Calculated properties

Nb5Si3 (I4/mcm, #140) | r²SCAN | mean linear thermal expansion (1000 K): 6.8 ppm/K | mean linear thermal expansion (1300 K): 6.9 ppm/K
ordered ZnSe0.75S0.25 (R3m, #160) | r²SCAN | mean linear thermal expansion (1000 K): 8.5 ppm/K | mean linear thermal expansion (1300 K): 8.5 ppm/K